Calculations on tetragonal Ti4NiMg3N8 (No. 115) with r2SCAN meta-GGA yield an E_f of -1.38 eV atom⁻¹.
With r²SCAN+rVV10, we obtain for B1 hafnium(III) nitride an E_f of -1.97 eV atom⁻¹. When it is measured, the formation enthalpy is -369.4 kJ/mol (NaCl type).
With r2SCAN meta-GGA, we obtain for CsTa14Si14N35 (P3) an E_f of -1.18 eV atom⁻¹.
Calculations on Sr2HfTaO6 (P21/c) with r2SCAN meta-GGA yield an E_f of -3.36 eV atom⁻¹.
Calculations on Mg2Zn7Sn2TeO16 (C2) with HSE06 hybrid DFT yield an E_f of -1.69 eV atom⁻¹.
With HSEsol, we obtain for monoclinic SrO2 (strontium dioxide) (No. 15) an E_f of -2.02 eV atom⁻¹. In experiments on SrO2 (I4/mmm), the formation enthalpy is -153.6 kcal/mol, or -2.22 eV/atom (298 K).
With r2SCAN meta-GGA, we obtain for monoclinic W3CaLi4O12 (No. 13) an E_f of -2.53 eV atom⁻¹.
With r²SCAN+U+rVV10, we obtain for monoclinic VTaO5 (No. 14) an E_f of -2.70 eV atom⁻¹.
With r2SCAN meta-GGA, we obtain for RaCu4Se3 (Cmcm) an E_f of -0.68 eV atom⁻¹.
With r2SCAN meta-GGA, we obtain for monoclinic AgBO2 (silver metaborate) (No. 9) an E_f of -1.62 eV atom⁻¹.
With rev-vdW-DF2, we obtain for rhombohedral NbTe2 (niobium(IV) telluride) (No. 167) an E_f of -0.42 eV atom⁻¹.
Calculations on trigonal W3Ni2CdBa6O18 (No. 164) with r2SCAN meta-GGA yield an E_f of -2.62 eV atom⁻¹.